Simulation summary

## InGaZnO4 [P2/m], Zn on Ga's site, Ga and Zn ordered in rows, charge +1, spin 1, about Cs symmetry, nucleus: O with 1 Ga at 1.93 Å and 2 Zn at 2.05 to 2.08 Å, with the most spin, mean of 2 alike
HSE06 hybrid DFT results
spin-up minus spin-down p occupation in the atom's PAW sphere: 0.611 electrons

## AlMe3 adsorbed on GaAs(100)-(2×2), ending in As-S pairs, 0.78 intact molecules per nm²
r2SCAN+rVV10 results
remark: not checked against measurements; at best metastable, as a reacted form is lower in r2SCAN+rVV10
adsorption energy with respect to half a free trimethylaluminum dimer: -0.40 eV

## gas-phase reaction RhCl(CO)2 + H2 → RhH(CO)2 + HCl
ωB97M(2)//PBE0-D3(BJ) results
remark: not checked against measurements
reaction enthalpy at 298 K: 81.0 kJ mol⁻¹

## F-atom loss on electron ionization of gaseous CF₃CF=CH₂ (products: CH₂CFCF₂⁺ + F + 2 e⁻), parent molecule: 2,3,3,3-tetrafluoropropene
B2GP-PLYP-D3(BJ)//ωB97X-D3(BJ) results
remark: this method's mean absolute error is over its lab check's limit
thermodynamic threshold (T = 0 K): 12.95 eV

## the reaction CH3CH2OH* → CH3CHOH* + H* on Cu(111)
harmonic transition-state theory on rev-vdW-DF2 results
remark: this method missed its lab check on barriers
log10 of the forward rate coefficient in s⁻¹ at 200 °C: 0.2
log10 of the forward rate coefficient in s⁻¹ at 300 °C: 2.3
log10 of the forward rate coefficient in s⁻¹ at 400 °C: 3.9
log10 of the backward rate constant in site⁻¹ s⁻¹ at 300 °C and unit coverages: 10.0
log₁₀ of the surface reaction probability per collision from the gas phase at 300 °C: -9.7

## gas-phase dissociation ZnEt2(NMe3) → ZnEt(NMe3) + C2H5
r2SCAN-D4//ωB97X-D3(BJ) results
remark: not checked against measurements
bond strength (BDE, 0 K): 2.63 eV

## cadmium telluride (CdTe) [F4̄3m], (111) coherent twin boundary, rotational twin, 3% compressive strain normal to the plane, including the work against the corresponding constant stress
HSE06 on r2SCAN geometries results
remark: not checked against measurements
planar fault energy: 6.2 mJ/m²

## Si-C bond-breaking step in the wet etch of Si(OH)₃-CH₃ (low-k organosilicate glass cluster model) by aqueous F⁻ with NH₄⁺, with 3 extra water molecules treated explicitly, 1 mol L⁻¹ preassembled etchant, via an associative pathway
LC-ωPBE-D3(BJ)/SMD//B3LYP-D4 results
remark: this method missed its lab check; the change with temperature is unreliable
log10 of the Eyring rate constant per bond (s⁻¹) at 80 °C and 1 M preassociated etchant: -14.7

## α-cristobalite SiO₂(101) slab with single (Q3) silanols at a coverage of 4.9 nm⁻², Al atom (bonded to Cl, and to O of the surface) of intact adsorbed AlCl, at a coverage of 0.61/nm²
HSE06 ΔSCF on r2SCAN+rVV10 geometries results
remark: its lab check passed, but had no case like this; its calibration, in a metal, may not carry over; at best metastable, as a reacted form is lower
Al 2p3/2 XPS peak position on a binding-energy scale zeroed at the adsorbate-free surface's vacuum level and calibrated with one measured line: 80.04 eV

## Ge(100)-(2×1), with one H on each dimer atom, etch step (*Ge)GeF3 + HF(g) + H2O(g) → *GeH + GeF4(g) + H2O(g) (HF breaking the last Ge-Ge back bond, with H2O as the proton's relay; once the site has reacted with 2 HF), 1.28 nm² cell
HSE06-D3(BJ)//r2SCAN+rVV10 results
remark: its k-points omit Γ, so the gap may be too wide
calculated thin-slab bandgap (before the etch step, surface states included): 1.85 eV
highest occupied level of the slab relative to the vacuum level before reaction: -5.67 eV
vacuum-referenced lowest unoccupied eigenvalue of the slab prior to the step: -3.82 eV
calculated HOMO–LUMO gap of the thin slab at the transition state, including surface states: 1.63 eV

## dmap adsorbed on Ni/Si-terminated NiSi(111), dmap: 1-dimethylamino-2-propoxide
RPBE//rev-vdW-DF2 results
remark: the same calculation in rev-vdW-DF2 missed its lab check
formation energy referenced to gas-phase CH₄, H₂O, NH₃ and H₂: 4.93 eV

## amorphous WO3 with 4.1 OH per nm² (a model of tungsten's native oxide), reaction O-H* + HfCl4 → O-HfCl3* + HCl at a full inhibitor layer of (dimethylamino)trimethylsilane (bound by SiMe3(NMe2) + H* → SiC3H9* + C2H7N; 2.7 per nm²), 1.46 nm² cell
HSE06-D3(BJ)//r2SCAN+rVV10 results
remark: not checked against measurements; one patch of a glass that a learned potential made
ΔEr for non-interacting reactants going to non-interacting products: 1.17 eV

## gas-phase ion-pair formation e⁻ + RuMeF2 → RuMeF⁺ + F⁻ + e⁻
B2GP-PLYP-D3(BJ)//ωB97X-D3(BJ) results
remark: not checked against measurements
thermodynamic threshold (T = 0 K): 9.82 eV

## the reaction CH3NH2* → CH2NH2* + H* on Ru(0001)
rev-vdW-DF2 results
remark: this method missed its lab check
barrier height from the adsorbed reactant to the transition state: 0.70 eV
transition-state level on the energy profile, with the gas-phase reactant as zero: -0.68 eV

## gas-phase dissociative electron attachment e⁻ + GaHEt → GaH + C2H5⁻
PBE0-D3(BJ)//ωB97X-D3(BJ) results
remark: not checked against measurements
thermodynamic threshold (T = 0 K): 1.69 eV

## N vacancy in the interfacial region of pseudomorphic Al₀.₂₅Ga₀.₇₅N on GaN(0001), 6.2 Å deep in GaN from interface 2, the N-polar (0001̄) face of GaN in contact with Al₀.₂₅Ga₀.₇₅N, 4-fold Ga coordinated
HISS results
remark: one site in one model; shallow levels aren't counted
stable charge state at the VBM of GaN: 3 e
stable charge state at the CBM of GaN: -1 e